DFT results

| Crystal | Space group | System | Theory | Average volume per atom [Å³/atom] |
|---|---|---|---|---|
| IrCoRhAl₄ | Amm2, #38 | (001) biaxial strain, ε = +1% | r²SCAN+rVV10 | 14.2 |
| Ga6C3N2 | R-3m | - | PBEsol | 12.1 |
| Pb3Sn2Se5 | I4/mmm | +1% biaxial strain in the (001) plane | r²SCAN | 29.2 |
| TaNiGe | P6̄2m, #189 | - | SevenNet-0 (machine-learned potential) | 14.4 |